Q: What does LC-ωPBE-D3(BJ)/SMD//B3LYP-D4 give for the aqueous reaction CH3C(O)OOH + H10OSi5 (SMILES O[SiH]1[SiH2][SiH2][SiH2][SiH2]1) → CH3COOH + H10O2Si5 (SMILES O[SiH]1O[SiH2][SiH2][SiH2][SiH2]1) (pure water as a continuum only, non-dissociated solutes at 1 mol/L) (remark: checked against only a few measurements)?
A: The Gibbs energy of reaction at 25 °C is -519.5 kJ/mol.

Task: estimate the HSE06 on r²SCAN geometries result for an O atom (neighbours Ga at 1.88 Å (which has 4 O), In at 2.13 Å (5 O), In at 2.20 Å (5 O), In at 2.59 Å (4 O); 2.74 Å from the defect) at an O vacancy (charge 0; the missing O was bonded to 2 In and 1 Zn; nearest metals In at 2.0 Å, Zn at 2.1 Å, In at 2.6 Å, In at 2.7 Å and Ga at 3.4 Å) in amorphous In-Ga-Zn oxide (In:Ga:Zn = 3:1:1) (remark: such values missed their lab check; a learned potential made the glass; it may ionize in a larger cell).
Answer: quadrupole coupling C_Q of ¹⁷O 2.94 MHz and field-gradient asymmetry η 0.37

Task: estimate the RPBE ΔSCF on r²SCAN+rVV10 geometries result for a surface Al atom (bonded to 6 Ru and 4 Al, and to Cl of the adsorbate; 0.1 Å below the adsorbate-free surface's top heavy atom) beside reacted TaCl5 (split into Cl4Ta (on Al and Ru) and Cl (on Al and Ru)) on bare RuAl (110) substrate (adsorbed at an areal density of 1.00/nm²) (remark: its lab check passed, but had no case like this; its calibration, in a metal, may not carry over; other products may be lower).
Answer: core-level Al 2p3/2 binding energy (from the Fermi level, calibrated to one measured line) 72.43 eV

Task: estimate the scalar-relativistic LDA result for a two-atom system of uncharged Ga and Cd in free space (lowest state found, impact parameter b = 0, vs. Ecm) (remark: not checked against measurements).
Answer: distance of closest approach (at 1 eV) 2.030 Å, distance of closest approach (at 3 eV) 1.864 Å, distance of closest approach (at 10 eV) 1.621 Å, distance of closest approach (at 30 eV) 1.376 Å, distance of closest approach (at 100 eV) 1.111 Å and distance of closest approach (at 300 eV) 0.874 Å